Within PET-OMat-S (machine-learned potential), ordered W0.5Mo0.5N in Amm2, no. 38 is found to have a bulk modulus of 358 GPa.
SrAlN in P4/nmm was studied in HSE06, where its bulk modulus equals 70 GPa.
Within PBEsol, TiIrCuAl in F-43m, no. 216 is found to have a bulk modulus of 195 GPa.
Within SevenNet-l3i5 (machine-learned potential), Eu2AgMg in Amm2, no. 38 (remark: doubtful: it relaxed to a cell whose proportions differ from the given one's by over 8%) is found to have a bulk modulus of 27 GPa.
Y4O in Pm-3m, no. 221 was studied in PBEsol, where its bulk modulus equals 66 GPa.
NiPtSn2 in P-3m1 was studied in SevenNet-0 (machine-learned potential), where its bulk modulus equals 116 GPa.
Ga2In2N3As in Cm was studied in PET-OMat-S (machine-learned potential), where its bulk modulus equals 88 GPa.
Within PET-OMat-S (machine-learned potential), YLuZrP3 in Cmcm, no. 63 is found to have a bulk modulus of 98 GPa.
Within PBEsol, MoW5Ru2C2N2 in C2 is found to have a bulk modulus of 331 GPa.
RbSrIrH6 in F-43m, no. 216 was studied in PBEsol, where its bulk modulus equals 35 GPa.
Ge3Ga3Sb3SeS2 in P31m was studied in rVV10, where its bulk modulus equals 33 GPa.
ordered AlP0.25As0.5Sb0.25 in Pmm2, no. 25 was studied in PBEsol, where its bulk modulus equals 70 GPa.
Within PET-OMat-S (machine-learned potential), ordered Al0.5In0.5P0.5As0.25Sb0.25 in P1, no. 1 is found to have a bulk modulus of 58 GPa.
Within N12, SrAg2Se2 in P-3m1 is found to have a bulk modulus of 50 GPa.
Rh2Cu3 in I4/mmm, no. 139 was studied in PET-OMat-S (machine-learned potential), where its bulk modulus equals 172 GPa.
Cu5SbTe2 in I4/mmm was studied in rVV10, where its bulk modulus equals 45 GPa.